DFT results

1. MgZn$_{2}$Hg$_{3}$S$_{5}$Se in #8: MVS hole eff. mass (directional harmonic avg.) 0.420 m_e